orthorhombic Na<sub>3</sub>H<sub>2</sub>I (space group Immm) / r2SCAN / mean atomic volume: 20.3 A^3/atom